Calculated properties

crystal; system; theory; remark; segregation energy from its most stable site in bulk NiSi (negative if bound) [eV]
MnP-type NiSi (2 -3 5)/(-1 0 -1) asymmetric 104° grain boundary doped with interstitial oxygen; MLIP stability rank 2/156 (rank 1 most stable), solute coverage 0.79 atoms/nm²; r²SCAN; "not checked against measurements; may depend on the cell's size"; -2.68